First-principles data

DD-RSH-CAM predicts that F on the O site in baddeleyite (zirconia) (substitutional on Wyckoff letter e (multiplicity 4), CN(Zr) = 3, CN(O) = 1, overall mean neighbour distance 2.21 Å) (remark: this method missed its lab check) has an E(+/0) - E_VBM of 5.84 eV and an E_CBM - E(+/0) of 0.45 eV. r²SCAN with HSE06 band edges predicts that Rh on the Si site in ordered Ge0.25Si0.75 in #115 (ordered alloy, Wyckoff position 1c coordinated by 4 Si atoms at 2.36 Å on average) (remark: less sure for a partly filled d or f shell; this method missed its lab check) has an E(+/0) - E_VBM of 0.51 eV, an E_CBM - E(+/0) of 0.42 eV, an E(0/-) - E_VBM of 0.78 eV and an E_CBM - E(0/-) of 0.15 eV. G0W0 from r²SCAN + r²SCAN+rVV10 relaxation energies gives a Ru interstitial defect in γ-indium monoselenide (remark: a lower state may be missing; less sure for a partly filled d or f shell; a charge may not be stable; not converged with the cell's size; not checked against measurements) an E(0/-) - E_VBM of 1.41 eV. DD-r²SCAN gives a hafnium–oxygen divacancy in hafnium oxide (HfO2) in #29 (most stable configuration of each charge state) (remark: a doubtful electronic state; not checked against measurements) an E(2-/3-) - E_VBM of 5.51 eV, a dε(-2/-3)/dP, referenced to the VBM of 6 meV/GPa and a pressure derivative of the (-2/-3) level depth below the conduction-band minimum of 5 meV/GPa. DFT-HSE06 predicts that an adatom of Cl on free-standing puckered monolayer SnSe (remark: one charge is never the lowest in HSE06 (negative U); such values missed their lab check) has an E(+/0) - E_VBM of 0.48 eV, an E_CBM - E(+/0) of 1.12 eV, a CTL (+1/0) w.r.t. vacuum of -4.29 eV, an E(0/-) - E_VBM of 0.38 eV, an E_CBM - E(0/-) of 1.22 eV and a CTL (0/-1) w.r.t. vacuum of -4.39 eV. rev-vdW-DF2 predicts that S on Sn's site in free-standing monolayer SnS (puckered) (remark: the same atoms are lower as another defect; an unsure charge correction; such values missed their lab check) has an E(0/2-) - E_VBM of 0.63 eV, an E_CBM - E(0/2-) of 0.88 eV and a CTL (0/-2) w.r.t. vacuum of -4.16 eV. DFT-HSE06 gives Co on Mg's site in MgAl2O4 spinel in Fd-3m (remark: less sure for a partly filled d or f shell; a charge may not be stable; the host's gap may be too narrow; this method missed its lab check) an E(2+/+) - E_VBM of 0.27 eV and an E_CBM - E(2+/+) of 6.91 eV. DFT-r2SCAN predicts that As on the In site in CuAu-I ordered In0.5Ga0.5As (spin-polarized, total moment 0 μB at charge state +2 and 1 μB at charge state +1) (remark: this method missed its lab check) has an E(2+/+) - E_VBM of 0.13 eV and an E_CBM - E(2+/+) of 0.17 eV.